We ran r2SCAN linear response, Monte Carlo on NaMnAlAs2 (P-4m2) and found that its Néel temperature from linear-response theory is 387 K.